Computed values

## Mo3Rh2Pt (No. 123), at the lattice parameters of V3Rh2Pt
HSE06 results
calculated Eg: 0.00 eV

## Cd3S2Se (No. 71), pressurized to 1 GPa
PBEsol results
calculated Eg: 0.00 eV